formula & space group & theory & V/N [Å³ per atom] \\
\hline
Th4GeSi & I422 & DFT (r2SCAN) & 27.6 \\